When the reaction [C5H7O2]* + HfI4 → I* + [C5H7O2]HfI3 at a full inhibitor layer of acetylacetone (enol) (bound by Hacac + NH2* → C5H7O2* + NH3; 3.4 per nm²), less one molecule per cell, on amorphous Si3N4 surface with 4.3 NH2 nm⁻² and 4.3 NH nm⁻² (cell footprint 1.16 nm²) is calculated with ωB97M-V//r²SCAN+rVV10 (remark: not checked against measurements; its edge-sharing tetrahedra may be unusually reactive; one patch of a glass that a learned potential made; the slab has a lower form), the transition-state energy (relative to the separated reactants) is 0.18 eV, the activation barrier (from the adsorbed state) is 1.92 eV, the reaction energy (from the separated reactants to the adsorbed products) is -1.45 eV and the reaction energy (from the separated reactants to the separated products) is -0.44 eV. We ran r²SCAN ΔSCF on an O atom (of a hydroxyl; neighbours Ga at 1.89 Å (which has 4 O), Ga at 1.94 Å (5 O); H at 0.998 Å; 1.0 Å from the defect) at an O vacancy holding two H (charge +2; as one H on metal and a hydroxyl; the missing O was bonded to 3 Ga; nearest metals Ga at 1.8 Å, Ga at 1.9 Å, Ga at 2.2 Å, Ga at 2.8 Å and Ga at 2.9 Å) in amorphous Ga2O3 (remark: a learned potential made the glass; without the cell's charged background, about 0.2 eV higher per unit of positive charge) and found that its core-level O 1s binding-energy shift (relative to its element's mean in the defect-free film) is 1.12 eV. We ran PBEsol on oxygen-deficient Al-doped rutile TiO2 (2 Ti-site Al and 1 O vacancy in 16 f.u.) (lowest arrangement found, (101) film strained 50% of the way to the lattice of RuO2, space group P1) (remark: not checked against measurements; the rutile cell can't hold a distortion that may lower it; for one orientation of the dopants) and found that its strain energy relative to the stress-free cell is 2.9 meV per formula unit, its mean in-plane stress (positive if tensile) is -1.9 GPa, its strain imposed on the film's plane through the basal lattice constant (positive if tensile) is -1.24 % and its strain imposed on the film's plane through lattice constant c (positive if tensile) is 2.74 %. When a C atom (in C4H12NSi; bonded to 3 H and N; one of 2 alike) of reacted SiMe2(NMe2)2 (split into C4H12NSi (on Hf and O) and C2H6N (on Hf)) on pristine (-111) facet of m-HfO2 (surface coverage 0.76 nm⁻²) is calculated with r²SCAN ΔSCF on r²SCAN+rVV10 geometries (remark: its lab check passed, but had no case like this; other products may be lower), the core-level C 1s binding energy (from the vacuum level of the adsorbate-free surface, calibrated to one measured line) is 291.29 eV. When Cl-doped 2H-MoSe2 (P63/mmc, 6.25% of Se sites substituted, 2.0×10²¹ cm⁻³) (neutral dopants periodically arranged in the layered bulk, cell fixed to the undoped r2SCAN+rVV10 one, spin-orbit interaction omitted) is calculated with HSE06 on r²SCAN+rVV10 geometries (remark: not checked against measurements; its carriers are neither clearly free nor bound), the shift of the valence band edge on doping (aligned at the host's cores) is -0.075 eV, the spectral weight kept by the valence band edge is 96 %, the share of the valence band edge on Cl is 0.5 % and the spin splitting of the valence band edge (minority minus majority) is 0.129 eV. We ran r2SCAN on Y3ReB7 in No. 63 (r2SCAN-optimized geometry with lattice parameters a < c < b) and found that its mean Fermi velocity is 2.43 ×10⁵ m/s. We ran r²SCAN + transition-state theory with a kT/h prefactor on a regular Si-N bond near the interface of nitrided SiO2 on Si(001) (1.5 Å into the amorphous SiO2 from interface 1, total charge 0, reaction: Si-N + HF → Si-F + H-N) (remark: one path at one site in one model; may include a change elsewhere in the stack; not checked against measurements) and found that its log10 of the zero-point-corrected forward rate per second (at 125 °C) is 4.7, its log10 of the zero-point-corrected forward rate per second (at 400 °C) is 8.3, its log10 of the zero-point-corrected reverse rate per second (at 125 °C) is -3.5 and its log10 of the zero-point-corrected reverse rate per second (at 400 °C) is 3.4. We ran PBE0-D3(BJ) on the gas-phase reaction WCl4(OiPr)2 → WCl4(OiPr) + OiPr and found that its W-O distance to the leaving ligand in the reactant is 1.819 Å, its total Wiberg-Mayer bond order to the leaving ligand is 1.11, its relaxed force constant of the bond that breaks is 486 N/m, its Bader charge on the leaving ligand in the reactant is -0.37 e and its electronic dissociation energy to unrelaxed fragments is 421 kJ/mol. We ran r²SCAN+rVV10//rev-vdW-DF2 on Cu(hfac)(vtms) adsorbed on Al-terminated θ-CuAl2(001) precovered with 21.9 Cu per nm² (1.83 nm² cell, hfac: hexafluoroacetylacetonate, vtms: vinyltrimethylsilane, SiC5H12) (remark: the same calculation in rev-vdW-DF2 missed its lab check on clean surfaces; the surface itself rearranges; the layer rearranges into a lower form than its reference; it may split as it lands; the layer is metastable) and found that its adsorption energy (negative if bound) is -2.92 eV. When an interstitial H atom (H_{i}) in α-aluminum(III) oxide (direction-averaged, defect charge +1, carrier-phonon scattering not included) is calculated with r²SCAN + T-matrix and Boltzmann transport (remark: this method missed its lab check on dopants that give free carriers; the defect's scattering is probably a little low), the threshold defect concentration (lowering the lattice thermal conductivity at 300 K by 10%) is 1.3e+20 cm⁻³. When Pca21-phase HfO2 with scandium on 6.25% of its cation sites, 1.56% of its O sites vacant to compensate and a further 1.56% vacant without compensation (zero stress, one Hf30Sc2O62 special quasirandom structure (SQS)) is calculated with r²SCAN+rVV10 (remark: not checked against measurements), the mean static permittivity (at fixed strain) is 20.9, the mean optical permittivity is 4.87, the static permittivity along the long axis a (at fixed strain) is 18.6, the static permittivity along b (at fixed strain) is 22.3 and the static permittivity along the polar axis c (at fixed strain) is 21.9. When ZrO2 in the tetragonal P42/nmc phase with 6.25% silicon substitution on the cation sublattice (epitaxially strained to the (001) plane of the polar phase at -2% biaxial strain, in its own lowest-energy orientation, single Zr30Si2O64 SQS) is calculated with HSE06 on r²SCAN+rVV10 geometries (remark: not checked against measurements), the calculated band gap (counting any defect levels) is 5.74 eV. When the P-4m2 phase of Si3Ge in which bismuth substitutes for 12.5% of the germanium atoms (1.5×10²¹ dopants per cm³) (long-range-ordered alloy, regularly spaced neutral dopants, constrained to the pristine r2SCAN cell, no SO coupling) is calculated with r2SCAN (remark: not checked against measurements), the shift of the valence band edge on doping (aligned at the host's cores) is -0.046 eV, the spectral weight kept by the valence band edge is 98 %, the share of the valence band edge on Bi is 6.0 %, the shift of the conduction band edge on doping (aligned at the host's cores) is -0.365 eV, the spectral weight kept by the conduction band edge is 83 % and the share of the conduction band edge on Bi is 12 %. We ran r²SCAN+rVV10 on the reaction MoF6 → MoF5* + F* at a full inhibitor layer of acetic acid (bound by AcOH → C2H3O2* + ½ H2; 7.4 per nm²), less one molecule per cell, on bare W(110) (1.48 nm² cell) (remark: not checked against measurements; the adsorbed precursor is ionized, so this holds only at about one per cell) and found that its activation barrier (from the adsorbed state) is 1.03 eV. We ran r²SCAN+rVV10 on the reaction [I]* + HfCl4 → Cl* + [I]HfCl3 at a full inhibitor layer of iodoethane (bound by EtI → C2H5* + I*; 2.7 per nm²) on clean copper (111) surface (cell footprint 1.48 nm²) (remark: not checked against measurements) and found that its reaction energy (from the separated reactants to the separated products) is 1.03 eV. We ran rev-vdW-DF2 on the vaporization of solid PbBr2 according to 2 PbBr2(s) → Pb2Br4(g) (chain structure, space group Pnma, 4 formula units per primitive cell) (remark: this method missed its lab check on differences between like compounds) and found that its change in zero-point energy on sublimation is -1.2 kJ/mol. We ran r²SCAN with semicore states on a Zn atom (bonded to 4 O at 1.91 to 2.04 Å) in amorphous InGaZnO4 generated with a cooling rate of 270 K/ps (sample 8, generated by quenching, no defect introduced) (remark: such values missed their lab check; a learned potential made the glass) and found that its quadrupole coupling C_Q of ⁶⁷Zn is -27.6 MHz. When the gas-phase reaction Hf(OMe)3(OiPr) → Hf(OMe)3 + OiPr is calculated with PBE0-D3(BJ), the Hf-O distance to the leaving ligand in the reactant is 1.916 Å, the total Wiberg-Mayer bond order to the leaving ligand is 0.97, the relaxed force constant of the bond that breaks is 389 N/m, the Bader charge on the leaving ligand in the reactant is -0.67 e and the electronic dissociation energy to unrelaxed fragments is 511 kJ/mol. When a defect pair of substitutional Te and substitutional B (TeSi–BSi) in diamond cubic elemental silicon (+1 charge state, C_3v configuration) is calculated with RPBE at r²SCAN's lattice, the mean distance from B to 3 Si neighbours (for the defect's B, 64-site cell, one k-point) is 2.081 Å. We ran r²SCAN+rVV10 on SiMe2(NMe2)2 adsorbed on hydroxylated wurtzite ZnO(10-10), with 3.0 terminal OH, 3.0 bridging OH and 3.0 H2O per nm² (coverage 0.75 per nm², intact) and found that its shortest hydrogen bond (O-H···N, from the surface's H to the acceptor) is 1.80 Å, its largest change in Si-N bond length on adsorption is 0.033 Å and its largest change in C-N bond length on adsorption is 0.020 Å. When gaseous ZrCl(OH)2 (name: chlorodihydroxozirconium) is calculated with ωB97M-V without VV10//ωB97X-D3(BJ), the dipole moment is 3.31 D. When a freestanding ZrO2 membrane with (111) faces and 3 cation layers, derived from the polar oIII polymorph (Pca2_1) (spontaneous polarization along c, (1×2) supercell, 1 O²⁻/92 Å² shifted from the − face to the + face) is calculated with r²SCAN+rVV10 (remark: not checked against measurements), the mean bond length of O bound to 2 cations (at the polarization's positive face) is 2.01 Å, the mean Bader charge of O bound to 2 cations (at the polarization's positive face) is -1.26 e, the mean bond length of O bound to 3 cations (at the polarization's positive face) is 2.15 Å, the mean Bader charge of O bound to 3 cations (at the polarization's positive face) is -1.34 e, the mean bond length of O bound to 4 cations (at the polarization's positive face) is 2.22 Å and the mean Bader charge of O bound to 4 cations (at the polarization's positive face) is -1.35 e. When wz-GaN:Mg,Hf with 16.7% Mg and 16.7% Hf as percentages of all cation sites (zero stress, one Ga32Mg8Hf8N48 special quasirandom structure (SQS)) is calculated with PBEsol (remark: the same calculation in r2SCAN+rVV10 missed its lab check), the optical permittivity perpendicular to c is 6.08 and the optical permittivity along c is 6.32. We ran PBEsol on Nb5GaSn2 in No. 140 (r2SCAN-optimized geometry) and found that its product ρλ of resistivity and mean free path (constant mean free path, along a) is 27.3 ×10⁻¹⁶ Ω m², its product ρλ of resistivity and mean free path (constant mean free path, along c) is 15.4 ×10⁻¹⁶ Ω m² and its product ρλ of resistivity and mean free path (constant mean free path, from the conductivity's mean over directions) is 21.7 ×10⁻¹⁶ Ω m².